Computed values

r2SCAN+rVV10//rev-vdW-DF2 gives CN_ads → C_ads + N_ads on Mo(110) (O precoverage = 10.7 nm⁻²) (1.12 nm² cell) (remark: the same calculation in rev-vdW-DF2 missed its lab check on clean surfaces' barriers; the layer rearranges into a higher form than its reference, and a lower one may exist; the layer has a lower arrangement that the search missed; the barrier may be far too high, as the path may not begin at the reactant's lowest pose; the surface itself rearranges) an Ea,rev (from separately adsorbed products) of 2.59 eV.
RPBE//rev-vdW-DF2 gives the surface reaction Ru(PF3)5_ads → Ru(PF3)4_ads + PF3_ads on Ru(0001) with an O precoverage of 7.5 × 10¹⁴ atoms/cm² (1.59 nm² cell) (remark: an adsorbed state may be short-lived) an Ea,rev (from separately adsorbed products) of 1.30 eV.